{"compound": "orthorhombic Mo9B5P", "space_group": "Cmmm, orthorhombic", "system": "close pair", "method": "DFT (LDA)", "near-Fermi-level density of states (DOS, window half-width ≈ 0.4 eV) [states/eV per atom]": 0.579}
{"compound": "ZrMoTeO8", "space_group": "P3m1", "method": "PBE+D3(BJ)", "remark": "doubtful", "electron effective mass m* [m0]": 3.67}
{"compound": "NiCu", "system": "film with its surfaces parallel to the (11-20) planes, about 7 Å thick ({110} on the underlying cubic axes), with Ru for the outermost Cu", "method": "DFT-r2SCAN", "near-Fermi-level density of states (DOS, window half-width ≈ 0.2 eV) [states/eV per atom]": 0.876, "spin polarization near the Fermi level [%]": -70.35, "largest local magnetic moment (spin contribution) [Bohr magnetons]": 2.088}
{"compound": "GaAl2P3", "system": "film with its surfaces parallel to the (010) planes, about 12 Å thick ({110} on the underlying cubic axes), with N for the outermost P", "method": "DFT-PBEsol", "ionization potential [eV]": 4.78}
{"compound": "tetragonal scheelite BiVO4", "space_group": "I41/a", "system": "(001) surface, 11.6 Å film", "method": "DFT (LDA)", "ionization potential [eV]": 7.51}
{"compound": "monoclinic PbGe3STe2Se", "space_group": "Pm, monoclinic", "method": "HSE06@PBE", "computed band gap [eV]": 0.54}
{"compound": "monoclinic K2TaNbO6", "space_group": "C2, monoclinic", "system": "N_O (site 1 of 5), 1 in 18", "method": "PBE0@PBE", "net spin magnetisation per cell [Bohr magnetons]": 1, "largest local magnetic moment (spin contribution) [Bohr magnetons]": 0.256}
{"compound": "Ir", "method": "PBE+SOC", "near-Fermi-level density of states (DOS, window half-width ≈ 0.4 eV) [states/eV per atom]": 1.017}
{"compound": "orthorhombic TiMoP2", "space_group": "Imm2, orthorhombic", "system": "(010) slab, 8.2 Å film", "method": "DFT-PBEsol", "γ_surf [J/m2]": 2.77}
{"compound": "Mg", "system": "(10-11) film, about 11 Å thick, with Zn for the outermost Mg", "method": "DFT-PBE", "mean NN distance [angstrom]": 2.989, "height difference Δz between the highest and lowest atoms [angstrom]": 8.083, "shortest interatomic distance between a substituted site and the remainder of the film [angstrom]": 2.954}
{"compound": "GaAl3N4", "space_group": "Cm", "system": "(010) surface, 6.3 Å film", "method": "DFT-PBEsol", "ionization potential [eV]": 5.91}
{"compound": "tetragonal La2AgCuSb4", "space_group": "P-4m2, tetragonal", "method": "DFT-PBEsol", "volume [Å3/atom]": 25.1}
{"compound": "CdHgS2", "space_group": "R3m", "system": "(11-20) surface, 4.2 Å film", "method": "DFT-HSE06", "ionization potential [eV]": 6.38}
{"compound": "monoclinic AgPS3", "space_group": "C2/m, monoclinic", "system": "(010) slab, 13.5 Å film", "method": "DFT-PBEsol", "mean NN distance [angstrom]": 2.125, "film thickness (nucleus to nucleus) [angstrom]": 13.45, "minimum distance between any two atoms [angstrom]": 1.968}
{"compound": "Ta2O5", "space_group": "Cmmm", "system": "(010) surface, 19.4 Å film", "method": "DFT (LDA)", "electron affinity (EA) [eV]": 5.05, "lab value": "Ta2O5 (phase not stated): electron affinity 3.3 eV"}
{"compound": "SrMgSe2", "space_group": "R-3m", "system": "neutral Se vacancy, under -1.5% of biaxial strain in the (0001) plane ({111} on the underlying cubic axes), 28-atom cell", "method": "DFT-PBEsol", "computed widest gap in the density of states around E_F [eV]": 1.138, "computed E_gap (HOMO-LUMO) [eV]": 0.574}
{"compound": "cubic InN", "space_group": "F-43m, cubic", "system": "(110) slab, 7.1 Å film", "method": "DFT-HSE06", "computed band gap [eV]": 1.31, "lab value": "bulk InN (zincblende, F-43m): band gap 0.61 eV (direct)"}
{"compound": "Fe3CoPtNi", "space_group": "P3m1", "method": "DFT (LDA)", "magnetic moment per atom [μB per atom]": 1.63}
{"compound": "Sb4SSeTe4", "space_group": "Cm", "system": "sheet, 2 layers", "method": "PBE0@PBE", "remark": "doubtful", "ionization potential [eV]": 5.83}
{"compound": "rhombohedral ordered HgSe0.5Te0.5", "space_group": "R3m, rhombohedral", "system": "Ga_Hg (next to 3 Se and 1 Te), 1 in 14", "method": "PBE+D3", "computed E_gap (HOMO-LUMO) [eV]": 0.000}
{"compound": "Mo4S6TeSe", "system": "2D sheet", "method": "DFT-r2SCAN", "remark": "doubtful: it includes the strain energy of another functional's geometry", "enthalpy of mixing from the two-dimensional end members Mo2S3Se and Mo2S3Te of the same structure type [meV/atom]": -1.096}
{"compound": "LiAlO2", "space_group": "P41212", "system": "neutral Al interstitial, 32-atom cell", "method": "BLYP", "net spin magnetisation per cell [Bohr magnetons]": 1, "largest local magnetic moment (spin contribution) [Bohr magnetons]": 0.170}
{"compound": "monoclinic ZrSSe", "space_group": "C2/m, monoclinic", "method": "rev-vdW-DF2", "volume [Å3/atom]": 24.0}
{"compound": "Y2TaNbO8", "space_group": "C2", "system": "neutral Y vacancy (site 1 of 2), 24-atom cell, from the pure elements", "method": "MACE-MPA-0 (machine-learned potential)", "formation energy E_f [eV]": 12.69}